Computed values

LAK on r²SCAN geometries gives an O atom (bonded to 1 In, 2 Ga and 1 Zn; 3.88 Å from the defect) at an O vacancy (charge 0; the missing O was bonded to 2 In and 1 Ga; nearest metals In at 1.7 Å, In at 1.8 Å, Ga at 2.4 Å, Ga at 3.5 Å and In at 3.7 Å) in amorphous InGaZnO₄ quenched at 270 K/ps (remark: such values missed their lab check; a learned potential made the glass; includes a lasting rearrangement of the glass) a ¹⁷O quadrupole coupling C_Q (eQV_zz/h) of -2.70 MHz.